{"compound": "Al2O3 on As-terminated In0.5Ga0.5As(001)", "system": "As atom (bonded to 2 Ga at 2.52 Å and 2 In at 2.58 to 2.66 Å; 3.0 Å from the defect's centre; 6.8 Å into the In0.5Ga0.5As from the interface) at interstitial H (charge +1; 9.0 Å into the In0.5Ga0.5As from the interface) in a stack", "method": "r²SCAN ΔSCF on HSE06 geometries", "remark": "atoms' shifts narrowly missed their lab check; one small model of the interface; the alloy is an ordered stand-in", "defect-induced shift in the As 3d binding energy of the same atom [eV]": 0.34}